{"formula": "amorphous SiO₂ with surface OH, after rearrangement", "case": "recoil ejection of Si(OH) from the surface, kick along the outward normal to the group Si(OH) as a whole, which has 3 Si-O bonds to the surface and whose Si lies 1.69 Å below the highest atom, 1.45 nm² cell at 0 K, one trajectory after a recoil of 25.65 eV", "xc": "r²SCAN molecular dynamics", "remark": "a learned potential made the glass", "E_kin,⊥(Si(OH)) at t = 55.2 fs [eV]": 4.12, "E_kin,⊥(Si(OH)) at t = 66.03 fs [eV]": 3.62, "E_kin,⊥(Si(OH)) at t = 80.16 fs [eV]": 3.20}